First-principles data

HSE predicts that a 2D sheet of Na2ReI3Br3 has an IP of 7.15 eV.
GGA-PBE predicts that a (100) film of Hf4PtCd (about 12 Å thick ({001} on the underlying tetragonal axes), with Nb for the outermost Hf) has a mean nearest-neighbour distance of 2.777 Å, a thickness d from the bottommost to the topmost atom of 9.246 Å and a nearest-neighbor distance between a substituted site and the rest of the film of 2.643 Å.